Simulation summary

Compound & System & Method & Remark & Result \\
\hline
the aqueous equilibrium [Ru(NH3)5(H2O)]²⁺ + NH3 ⇌ [Ru(NH3)6]²⁺ + H2O & - & PBE0-D3(BJ)/SMD//B3LYP-D4 with no outer waters & the same calculation in ωB97M-V/SMD missed its lab check; the method's mean absolute error on like measurements is 8.8 log units & binding constant expressed as log10 K at 25 °C 7.3 \\
aqueous equilibrium [Fe(H2O)6]³⁺ + C10H12N2O8⁴⁻ ⇌ [Fe(C10H12N2O8)(H2O)]⁻ + 5 H2O & ligand, in any protonation state: ethylenediaminetetraacetate & PBE0-D3(BJ)/SMD//B3LYP-D4 with 12 explicit outer waters & the same calculation in ωB97M-V/SMD missed its lab check; the method's mean absolute error on like measurements is 2.2 log units; a ligand is largely a radical, so the oxidation state is only formal & binding constant expressed as log10 K at 25 °C 45.4 \\
aqueous-phase reaction [Cu(H2O)6]²⁺ + C2H7NO → [Cu(C2H7NO)(H2O)4]²⁺ + 2 H2O & ligand, in any protonation state: ethanolamine & r2SCAN-D4/SMD//B3LYP-D4 with 12 explicit outer waters & the same calculation in ωB97M-V/SMD missed its lab check; the method's mean absolute error on like measurements is 1.9 log units & binding constant expressed as log10 K at 25 °C 7.8 \\
the aqueous equilibrium [Ga(H2O)6]³⁺ + C2H4NO2⁻ ⇌ [Ga(C2H4NO2)(H2O)4]²⁺ + 2 H2O & ligand, in any protonation state: glycinate & ωB97M-V/SMD//B3LYP-D4 with 12 explicit outer waters & this method missed its lab check; the method's mean absolute error on like measurements is 1.8 log units & binding constant expressed as log10 K at 25 °C 9.1; standard Gibbs free energy of reaction at 25 °C -52.2 kJ mol⁻¹ \\
[Ru(H2O)6]³⁺ + CH3O3S⁻ ⇌ [Ru(CH3O3S)(H2O)5]²⁺ + H2O in water & ligand, in any protonation state: methanesulfonate & r2SCAN-D4/SMD//B3LYP-D4 with no outer waters & the same calculation in ωB97M-V/SMD missed its lab check; the method's mean absolute error on like measurements is 8.8 log units & binding constant expressed as log10 K at 25 °C 7.6 \\
the aqueous equilibrium [Ni(H2O)6]²⁺ + C2H4NO2⁻ ⇌ [Ni(C2H4NO2)(H2O)4]⁺ + 2 H2O & ligand, in any protonation state: acetohydroxamate & ωB97M-V/SMD//B3LYP-D4 with no outer waters & this method missed its lab check; the method's mean absolute error on like measurements is 8.1 log units; a structure keeps a stray imaginary mode & binding constant expressed as log10 K at 25 °C 17.3; standard Gibbs free energy of reaction at 25 °C -98.9 kJ mol⁻¹ \\
the aqueous equilibrium [ScF3(H2O)3] + F⁻ ⇌ [ScF4(H2O)2]⁻ + H2O & - & ωB97M-V/SMD//B3LYP-D4 with no outer waters & this method missed its lab check; the method's mean absolute error on like measurements is 8.1 log units & binding constant expressed as log10 K at 25 °C 14.7; standard Gibbs free energy of reaction at 25 °C -84.1 kJ mol⁻¹ \\
formation of [Co(C2H4NO2)(H2O)4]⁺ from [Co(H2O)6]²⁺ and C2H4NO2⁻ with release of 2 H2O in aqueous solution & ligand, in any protonation state: acetohydroxamate & r2SCAN-D4/SMD//B3LYP-D4 with no outer waters & the same calculation in ωB97M-V/SMD missed its lab check; the method's mean absolute error on like measurements is 8.8 log units & binding constant expressed as log10 K at 25 °C 17.3 \\
complexation equilibrium [NiF3(H2O)3]⁻(aq) + F⁻(aq) ⇌ [NiF4(H2O)2]²⁻(aq) + H2O & - & ωB97M-V/C-PCM//B3LYP-D4 with no outer waters & the same calculation in ωB97M-V/SMD missed its lab check; a species may have a lower form & binding constant expressed as log10 K at 25 °C 5.3 \\
formation of [Cu(C2O4)(H2O)]⁻ from [Cu(H2O)4]⁺ and C2O4²⁻ in aqueous solution with release of 3 H2O & ligand, in any protonation state: oxalate & PBE0-D3(BJ)/SMD//B3LYP-D4 with no outer waters & the same calculation in ωB97M-V/SMD missed its lab check; the method's mean absolute error on like measurements is 8.8 log units & binding constant expressed as log10 K at 25 °C 10.5 \\
substitution of F⁻ for H2O in [NiF(H2O)5]⁺ to form [NiF2(H2O)4] in aqueous solution & - & PBE0-D3(BJ)/SMD//B3LYP-D4 with no outer waters & the same calculation in ωB97M-V/SMD missed its lab check; the method's mean absolute error on like measurements is 8.8 log units & binding constant expressed as log10 K at 25 °C 10.2 \\
reaction [Ru(H2O)6]³⁺ + H2P2O7²⁻ ⇌ [Ru(H2P2O7)(H2O)5]⁺ + H2O in aqueous solution & ligand, in any protonation state: pyrophosphate & ωB97M-V/C-PCM//B3LYP-D4 with no outer waters & the same calculation in ωB97M-V/SMD missed its lab check & binding constant expressed as log10 K at 25 °C 33.6 \\
[Ga(C3H4N2)(H2O)5]³⁺ + C3H4N2 ⇌ [Ga(C3H4N2)2(H2O)4]³⁺ + H2O in water & ligand, in any protonation state: imidazole & ωB97M-V/SMD//B3LYP-D4 with 12 explicit outer waters & this method missed its lab check; the method's mean absolute error on like measurements is 1.8 log units & binding constant expressed as log10 K at 25 °C 3.8; standard Gibbs free energy of reaction at 25 °C -21.7 kJ mol⁻¹ \\
reaction of [Zn(C2H3N3)(H2O)5]²⁺ with C2H3N3 in water to give [Zn(C2H3N3)2(H2O)4]²⁺ and H2O & ligand, in any protonation state: 1,2,4-triazole & PBE0-D3(BJ)/SMD//B3LYP-D4 with no outer waters & the same calculation in ωB97M-V/SMD missed its lab check; the method's mean absolute error on like measurements is 8.8 log units & binding constant expressed as log10 K at 25 °C -0.8 \\
conversion of aqueous [Pt(H2O)4]²⁺ to [Pt(C3H4N2)(OH)(H2O)2]⁺ by uptake of C3H3N2⁻ and loss of H2O & ligand, in any protonation state: imidazole & ωB97M-V/SMD//B3LYP-D4 with no outer waters & this method missed its lab check; the method's mean absolute error on like measurements is 8.1 log units & binding constant expressed as log10 K at 25 °C 34.0; standard Gibbs free energy of reaction at 25 °C -194.0 kJ mol⁻¹ \\
stepwise complex formation equilibrium [MoF3(H2O)3] + F⁻ ⇌ [MoF4(H2O)2]⁻ + H2O in aqueous medium & - & r2SCAN-D4/SMD//B3LYP-D4 with no outer waters & the same calculation in ωB97M-V/SMD missed its lab check; the method's mean absolute error on like measurements is 8.8 log units & binding constant expressed as log10 K at 25 °C 14.3 \\
complexation equilibrium [SbF4(H2O)]⁻(aq) + F⁻(aq) ⇌ [SbF5]²⁻(aq) + H2O & - & LC-ωPBE-D3(BJ)/SMD//B3LYP-D4 with no outer waters & the same calculation in ωB97M-V/SMD missed its lab check; the method's mean absolute error on like measurements is 8.8 log units & binding constant expressed as log10 K at 25 °C 7.9 \\
[Au(H2O)4]³⁺ + C2H7NO ⇌ [Au(C2H8NO)(OH)(H2O)2]³⁺ + H2O in water & ligand, in any protonation state: ethanolamine & DLPNO-CCSD(T)/CBS//B3LYP-D4 plus ωB97M-V/SMD solvation with no outer waters & the same calculation in ωB97M-V/SMD missed its lab check; the method's mean absolute error on like measurements is 9.5 log units; a structure keeps a stray imaginary mode & binding constant expressed as log10 K at 25 °C 29.8 \\
substitution of F⁻ for H2O in [ScF2(H2O)4]⁺ to form [ScF3(H2O)3] in aqueous solution & - & ωB97M-V/SMD//B3LYP-D4 with no outer waters & this method missed its lab check; the method's mean absolute error on like measurements is 8.1 log units & binding constant expressed as log10 K at 25 °C 18.9; standard Gibbs free energy of reaction at 25 °C -108.0 kJ mol⁻¹ \\
the aqueous equilibrium [InCl5(H2O)]²⁻ + Cl⁻ ⇌ [InCl6]³⁻ + H2O & - & r2SCAN-D4/SMD//B3LYP-D4 with no outer waters & the same calculation in ωB97M-V/SMD missed its lab check; the method's mean absolute error on like measurements is 8.8 log units & binding constant expressed as log10 K at 25 °C -1.3 \\
[Fe(H2O)6]³⁺ + C3H3N2⁻ ⇌ [Fe(C3H4N2)(OH)(H2O)4]²⁺ + H2O in water & ligand, in any protonation state: imidazole & r2SCAN-D4/SMD//B3LYP-D4 with 12 explicit outer waters & the same calculation in ωB97M-V/SMD missed its lab check; the method's mean absolute error on like measurements is 1.9 log units; a structure keeps a stray imaginary mode & binding constant expressed as log10 K at 25 °C 17.3 \\
substitution of F⁻ for H2O in [SnF3(H2O)3]⁺ to form [SnF4(H2O)2] in aqueous solution & - & ωB97M-V/SMD//B3LYP-D4 with 12 explicit outer waters plus a DLPNO-CCSD(T) correction found without them & the same calculation in ωB97M-V/SMD missed its lab check; the method's mean absolute error on like measurements is 2.3 log units & binding constant expressed as log10 K at 25 °C 6.8 \\
aqueous-phase conversion of [Sc(H2O)7]³⁺ to [Sc(HO2)(H2O)5]²⁺ by uptake of HO2⁻ and loss of 2 H2O & ligand, in any protonation state: peroxide & r2SCAN-D4/SMD//B3LYP-D4 with no outer waters & the same calculation in ωB97M-V/SMD missed its lab check; the method's mean absolute error on like measurements is 8.8 log units & binding constant expressed as log10 K at 25 °C 25.4 \\
reaction [Cu(H2O)6]²⁺ + Br⁻ ⇌ [CuBr(H2O)4]⁺ + 2 H2O in aqueous solution & - & r2SCAN-D4/SMD//B3LYP-D4 with 12 explicit outer waters & the same calculation in ωB97M-V/SMD missed its lab check; the method's mean absolute error on like measurements is 1.9 log units & binding constant expressed as log10 K at 25 °C 3.0 \\
the aqueous equilibrium [Ca(H2O)9]²⁺ + C6H4O2²⁻ ⇌ [Ca(C6H4O2)(H2O)6] + 3 H2O & ligand, in any protonation state: catecholate & ωB97M-V/C-PCM//B3LYP-D4 with no outer waters & the same calculation in ωB97M-V/SMD missed its lab check & binding constant expressed as log10 K at 25 °C 24.1 \\
binding of C2H3O2⁻ to [Zn(C2H3O2)(H2O)5]⁺ in water to form [Zn(C2H3O2)2(H2O)4] and H2O & ligand, in any protonation state: acetate & PBE0-D3(BJ)/SMD//B3LYP-D4 with no outer waters & the same calculation in ωB97M-V/SMD missed its lab check; the method's mean absolute error on like measurements is 8.8 log units & binding constant expressed as log10 K at 25 °C 5.3 \\
[Fe(H2O)6]³⁺ + C3H10N2 ⇌ [Fe(C3H11N2)(OH)(H2O)4]³⁺ + H2O in water & ligand, in any protonation state: 1,3-diaminopropane & ωB97M-V/C-PCM//B3LYP-D4 with no outer waters & the same calculation in ωB97M-V/SMD missed its lab check & binding constant expressed as log10 K at 25 °C 25.6 \\
binding of C2H8N2 to [Ga(C2H8N2)(H2O)4]³⁺ in water to give [Ga(C2H8N2)2(H2O)2]³⁺ and 2 H2O & ligand, in any protonation state: ethylenediamine & r2SCAN-D4/SMD//B3LYP-D4 with 12 explicit outer waters & the same calculation in ωB97M-V/SMD missed its lab check; the method's mean absolute error on like measurements is 1.9 log units; a structure keeps a stray imaginary mode & binding constant expressed as log10 K at 25 °C 8.4 \\
aqueous-phase ligand substitution [Fe(H2O)6]²⁺ + C2O4²⁻ → [Fe(C2O4)(H2O)4] + 2 H2O & ligand, in any protonation state: oxalate & PBE0-D3(BJ)/SMD//B3LYP-D4 with 12 explicit outer waters & the same calculation in ωB97M-V/SMD missed its lab check; the method's mean absolute error on like measurements is 2.2 log units & binding constant expressed as log10 K at 25 °C 7.1 \\
complexation reaction [In(H2O)6]³⁺ + C2H2O2S²⁻ = [In(C2H2O2S)(H2O)4]⁺ + 2 H2O in water & ligand, in any protonation state: thioglycolate & PBE0-D3(BJ)/SMD//B3LYP-D4 with 12 explicit outer waters & the same calculation in ωB97M-V/SMD missed its lab check; the method's mean absolute error on like measurements is 2.2 log units & binding constant expressed as log10 K at 25 °C 18.1 \\
aqueous-phase conversion of [Al(H2O)6]³⁺ to [Al(C2H3O3)(H2O)4]²⁺ by uptake of C2H3O3⁻ and loss of 2 H2O & ligand, in any protonation state: glycolate & r2SCAN-D4/SMD//B3LYP-D4 with 12 explicit outer waters & the same calculation in ωB97M-V/SMD missed its lab check; the method's mean absolute error on like measurements is 1.9 log units & binding constant expressed as log10 K at 25 °C 5.9 \\
aqueous-phase conversion of [Fe(H2O)6]³⁺ to [Fe(C3H5O3)(H2O)4]²⁺ by uptake of C3H5O3⁻ and loss of 2 H2O & ligand, in any protonation state: L-lactate & r2SCAN-D4/SMD//B3LYP-D4 with 12 explicit outer waters & the same calculation in ωB97M-V/SMD missed its lab check; the method's mean absolute error on like measurements is 1.9 log units & binding constant expressed as log10 K at 25 °C 4.4 \\